1. MgGa2Te4 (I-4): HSEsol net moment 0.00 μB per atom
2. SrCo2In9 (P6/mmm): r2SCAN net moment 0.00 μB per atom
3. MgBe₂Se₃ (Cmc2₁): r2SCAN net moment 0.00 μB per atom
4. stillwellite-type LaSiBO₅ (P3₁): r2SCANh net moment 0.00 μB per atom
5. Sc₂Ni₁₂P₇ (P6̄): r2SCAN net moment 0.00 μB per atom
6. Na2Ge(OH)6 (P-3): r2SCAN net moment 0.00 μB per atom
7. TiCr₂Po₄ (C2/m): r2SCAN net moment 1.14 μB per atom
8. Ca₄Al₆O₁₂Te (I4̄3m): r2SCANh net moment 0.00 μB per atom
9. Ti₂SnSi₃ (Pmmn): r2SCAN net moment 0.00 μB per atom
10. Hf₂PdSb₃ (P4̄m2): r2SCAN net moment 0.00 μB per atom
11. RaZnOS (Cmcm): HSE06 net moment 0.00 μB per atom
12. Sr₅Bi₂O₂ (Ima2): HSE06 net moment 0.00 μB per atom
13. Sb₈S₃ (P2₁/m): rev-vdW-DF2 net moment 0.00 μB per atom
14. wurtzite LiBr: r2SCAN net moment 0.00 μB per atom
15. Sc₄AsSe₃ (R3̄m): r2SCAN net moment 0.00 μB per atom
16. KTbZnO3 (Cmcm): r2SCAN (remark: 4f moments left out) net moment 0.00 μB per atom
17. Sc₄Ir₂Pt (Fd3̄m): r2SCAN net moment 0.00 μB per atom
18. Ba₂Ta₅O₉ (P4/mmm): r2SCAN net moment 0.00 μB per atom
19. Fe₅Sn (P3̄m1): r2SCAN+rVV10 net moment 2.16 μB per atom
20. CaY₃ (P6̄m2): r2SCAN+rVV10 (remark: the magnetic order is undecided) net moment 0.06 μB per atom
21. NbVInC (P6₃mc): PBEsol net moment 0.00 μB per atom
22. YAl3Ge3 (P63mc): r2SCAN net moment 0.00 μB per atom
23. Sb₄Te₃ (R3̄m): rev-vdW-DF2 net moment 0.00 μB per atom
24. Zr₃Fe₂Si₃ (Cmcm): r2SCAN (remark: the magnetic order is undecided) net moment 0.00 μB per atom
25. Mn₅(AsO₄)₃Cl (P6₃/m): r2SCAN+U net moment 0.00 μB per atom
26. Ho₃Tl₄ (R3̄): r2SCAN (remark: 4f moments left out) net moment 0.00 μB per atom
27. orthorhombic LiGaS₂: HSE06 net moment 0.00 μB per atom
28. Ca₂Tb₃Te₆ (C2/m): r2SCAN+rVV10 (remark: 4f moments left out) net moment 0.00 μB per atom
29. Ge₂Se₃ (Pnma): r2SCAN+rVV10 net moment 0.00 μB per atom
30. Y4Ir3Ge (Pmm2): r2SCAN net moment 0.00 μB per atom
31. Rb₃PdO₂ (P4₁2₁2): r2SCAN (remark: the magnetic order is undecided) net moment 0.17 μB per atom
32. sulvanite Cu₃NbSe₄: r2SCAN net moment 0.00 μB per atom